First-principles data

PET-MAD-S 1.6 (machine-learned potential) run on Cs5I6Rb (space group P2/m) finished: modulus of rigidity (Hill average) = 7.97 GPa, Hill Young's modulus E_H = 19.61 GPa